First-principles data

* glassy Si<sub>4</sub>O<sub>5</sub>N<sub>2</sub>, reaction Si-O + HCl → Si-Cl + H-O of one molecule with one Si-O bond, avg. over 3 typical bond sites: rev-vdW-DF2 on r2SCAN+rVV10 geometries (remark: barely checked against measurements; a learned potential made the glass; probably about 0.2 eV too low, to judge by coupled cluster on molecules; many such bonds gave no path; at some sites the attacked bond doesn't fully break; at some sites a higher saddle may lie on the way) reaction barrier measured from the free molecule and the empty glass 1.65 eV, E<sub>TS</sub> − E(lowest state of the molecule beside the bond) 1.14 eV
* amorphous Si<sub>2</sub>N<sub>2</sub>O terminated with 1.7 NH<sub>2</sub>, 3.4 OH and 3.4 NH groups per nm², etch step (*NH)2(*O)Si(OH) + HF(g) + NH3(g) → (*NH)2(*O)SiF + H2O(g) + NH3(g) (HF replacing OH, with NH3 as the proton's relay), at the Si atom initially bonded to two O (1.62, 1.66 Å) and two N (1.70, 1.73 Å), 1.62 Å bond cleaved, 1.18 nm² surface cell: HSE06-D3(BJ)//r2SCAN+rVV10 (remark: r2SCAN+rVV10 missed its lab check on barriers; a higher saddle may lie on the way; its edge-sharing tetrahedra may be unusually reactive; one patch of a glass that a learned potential made; one site of one small amorphous model; the saddle covers only a later part of the step; the surface is metastable, as it has a lower form) energy of the transition state with respect to the infinitely separated reactants -0.23 eV
* a-Si:H supercell of composition H<sub>12</sub>Si<sub>108</sub> (hydrogen atomic fraction 10%), reaction Si-H + NH3 → Si-NH2 + H2 of one molecule with one Si-H bond, for a typical Si–H bond of 1.5 Å, d(Si–H) = 1.50 Å and d(Si–Si) = 2.33, 2.35, 2.48 Å at the attacked Si, departing H coordinated to 1 Si: r2SCAN+rVV10 (remark: barely checked against measurements; a learned potential made the glass; some cells of the glass have a lower form; probably about 0.2 eV too low, to judge by coupled cluster on molecules; the highest of 2 saddles) reaction barrier measured from the free molecule and the empty glass 1.13 eV
* borophosphosilicate glass with three B and two P to 14 Si (modelled as Si28B6P4O75), reaction Si-O + HBr → Si-Br + H-O of one molecule with one Si-O bond, at one 1.62 Å bond picked as typical, with the attacked Si bonded to 4 O, and the leaving O to 2 Si at an angle of 142° to the bond: r2SCAN+rVV10 (remark: barely checked against measurements; the glass is a bond-switching model; probably about 0.2 eV too low, to judge by coupled cluster on molecules; the attacked bond doesn't fully break) reaction barrier measured from the free molecule and the empty glass 1.62 eV, E<sub>TS</sub> − E(lowest state of the molecule beside the bond) 2.16 eV
* glassy La<sub>2</sub>Si<sub>2</sub>O<sub>7</sub>, reaction Si-O + HF → Si-F + H-O of one molecule with one Si-O bond, one scissile bond (1.61 Å, chosen for a low TS), attacked Si center bound to 4 O, leaving-group O to 1 Si and 2 La at 121° and 125° to the scissile bond: rev-vdW-DF2 on r2SCAN+rVV10 geometries (remark: barely checked against measurements; a learned potential made the glass; other bonds change too; probably about 0.2 eV too low, to judge by coupled cluster on molecules; the search is unsure in glasses with a metal; the attacked bond doesn't fully break) reaction barrier measured from the free molecule and the empty glass -0.46 eV
* amorphous hydrogenated silicon carbide (a-SiC:H) containing 42 at.% hydrogen (Si<sub>40</sub>C<sub>44</sub>H<sub>60</sub> model), reaction Si-CH3 + HBr → Si-Br + CH4 of one molecule with one Si-CH3 bond, one representative site: d(Si–C) = 1.89 Å, attacked Si neighbors 4 C, leaving C neighbors 3 H + 1 Si, ∠Si–C–X = 111°, 111°, 112° from this bond: rev-vdW-DF2 on r2SCAN+rVV10 geometries (remark: barely checked against measurements; the glass is a bond-switching model; probably about 0.2 eV too low, to judge by coupled cluster on molecules) reaction barrier measured from the free molecule and the empty glass 1.55 eV, E<sub>TS</sub> − E(lowest state of the molecule beside the bond) 0.70 eV
* a-SiO<sub>2</sub> (4.1 OH/nm²), etch step (*O)2SiF2 + HCl(g) + NH3(g) → (*O)SiClF2 + *OH + NH3(g) (HCl breaking the Si-O back bond, with NH3 as the proton's relay; once the site has reacted with 1 HF), at the Si atom initially bonded to two F (1.57, 1.58 Å) and two O (1.60, 1.61 Å), 1.61 Å bond cleaved, 1.45 nm² surface cell: r2SCAN+rVV10 (remark: this method missed its lab check on barriers; a higher saddle may lie on the way; one patch of a glass that a learned potential made; one site of one small amorphous model; the saddle covers only a later part of the step; the surface is metastable, as it has a lower form) energy of the transition state with respect to the infinitely separated reactants -0.70 eV
* glassy ZrSiO<sub>4</sub>, reaction Zr-O + NH3 → Zr-NH2 + H-O of one molecule with one Zr-O bond, at one Zr–O–Zr bridge of 116° chosen for a low-energy transition state and product, scissile bond 1.93 Å, 7 O around the attacked Zr, 2 Zr around the leaving O: r2SCAN on r2SCAN+rVV10 geometries (remark: barely checked against measurements; a learned potential made the glass; other bonds change too; probably about 0.2 eV too low, to judge by coupled cluster on molecules; the search is unsure in glasses with a metal; the attacked bond doesn't fully break) reaction barrier measured from the free molecule and the empty glass 0.32 eV, E<sub>TS</sub> − E(lowest state of the molecule beside the bond) 0.85 eV